antiparallel bilayer of GaSe-type AlSe on GaSe with its upper layer shifted 5/6 of the cell's long diagonal from AbbA AccA stacking, sites lettered from the bottom, anions in capitals, strained to a common lattice, AbbA BaaB is at 1/3; r2SCAN+rVV10 (remark: not checked against measurements); energy relative to AbbA BaaB stacking: 39.72 meV per unit cell; interlayer spacing between the facing atomic planes: 3.696 Å; electrostatic potential step (vacuum above minus below): 22.0 mV